DFT results

Within r2SCAN+rVV10, MoSe2 (R-3m) is found to have a volume per atom of 20.2 Å3/atom.